First-principles data

Calculations on Cd on Si's site in diamond cubic Si in Fd-3m (charge -1, spin 1/2, about Cs symmetry, nucleus: Si with 4 Si at 2.35 to 2.36 Å, 6.07 Å from the atom with the most spin, mean of 2 alike) with DFT-HSE06 (remark: sensitive to the k-mesh; the isotropic part lacks core polarization) yield a Si-29 contact hyperfine constant of -10.5 MHz and a ²⁹Si anisotropic hyperfine parameter b (with A∥ = a + 2b) of -3.39 MHz.

Calculations on As on Si's site next to a vacancy of Si in alpha-quartz SiO2 in P3221 (charge 0, spin 1/2, about C1 symmetry, nucleus: Si with 4 O at 1.60 to 1.61 Å, 4.13 Å from the atom with the most spin) with PBEsol on HSE06 geometries (remark: the isotropic part lacks core polarization) yield a Si-29 contact hyperfine constant of -0.97 MHz and a ²⁹Si anisotropic hyperfine parameter b (with A∥ = a + 2b) of -0.27 MHz.

With r2SCAN on HSE06 geometries, we obtain for N on C's site next to a vacancy of C in 3C-SiC in F-43m (3C polytype, charge 0, spin 1/2, about Cs symmetry, nucleus: Si with 3 C at 1.87 to 1.92 Å and 1 Si at 2.64 Å, with the most spin, mean of 2 alike) (remark: the isotropic part lacks core polarization) a Si-29 contact hyperfine constant of -234 MHz and a ²⁹Si anisotropic hyperfine parameter b (with A∥ = a + 2b) of -28.4 MHz.

Calculations on a Zn dopant on a Si site in sinoite (Si2N2O) (charge 0, spin 1, about C1 symmetry, nucleus: Si with 1 O at 1.61 Å and 3 N at 1.71 to 1.73 Å, 1.73 Å from the atom with the most spin) with DFT-HSE06 (remark: the isotropic part lacks core polarization) yield a Si-29 contact hyperfine constant of 15.6 MHz and a ²⁹Si anisotropic hyperfine parameter b (with A∥ = a + 2b) of 0.18 MHz.

Calculations on Ti on Si's site next to a vacancy of N in beta-Si3N4 in P63/m (charge -2, spin 1/2, on the N site with 3 Si at a mean 1.74 Å, about Cs symmetry, nucleus: Si with 4 N at 1.67 to 1.76 Å, 3.2 Å from the atom with the most spin, mean of 2 alike) with PBEsol on HSE06 geometries (remark: the isotropic part lacks core polarization) yield a Si-29 contact hyperfine constant of -6.63 MHz and a ²⁹Si anisotropic hyperfine parameter b (with A∥ = a + 2b) of -0.45 MHz.